When N at the O position paired with Si at the Hf position (N_O–Si_Hf) in HZO (HfZrO4) (space group Pc, No. 7) (ordered phase of the alloy, minimum-energy defect configuration at each q) is calculated with DD-r2SCAN (remark: the supercell may bias an open shell's anisotropy; not checked against measurements), the algebraically smallest eigenvalue of Pij, the elastic dipole tensor, in the +2 charge state with EF at the valence-band edge (positive if the crystal expands) is -6.4 eV, the intermediate principal value of the force dipole tensor (elastic dipole, positive for dilation of the crystal) in the +2 charge state, EF at the valence band top is 2.2 eV and the elastic dipole tensor, max. principal value (q = +2, EF at VBM, > 0 for expansion) is 12.6 eV.
When the proton dissociation step [YCl(H2O)7]^2+ <=> [YCl(OH)(H2O)6]^+ + H^+ in water is calculated with ωB97M-V/SMD//B3LYP-D4 with no outer waters and a literature proton hydration energy (remark: this method missed its lab check; the method's mean absolute error on like measurements is 4.1 log units), the dissociation constant (pKa, 25 °C) is 7.2 and the standard reaction Gibbs energy at 25 °C is 41.0 kJ mol⁻¹.